Computed values

| Compound | System | Method | Remark | Log10 of the forward rate constant in s⁻¹ (200 °C) | Log10 of the forward rate constant in s⁻¹ (300 °C) | Log10 of the forward rate constant in s⁻¹ (400 °C) |
|---|---|---|---|---|---|---|
| reaction Ru(cymene)(tmm)* → Ru(cyclo[C(CH(CH3)2)CHCHC(CH2)CHCH])(tmm)* + H* on Ru(0001) precovered with 7.5 CO per nm² | 1.59 nm² cell, cymene: p-cymene, tmm: trimethylenemethane | harmonic transition-state theory on optB88-vdW//rev-vdW-DF2 | the same calculation in rev-vdW-DF2 missed its lab check on clean surfaces' barriers; may be too fast, as any rise to the separated fragments isn't counted | 4.2 | 5.5 | 6.4 |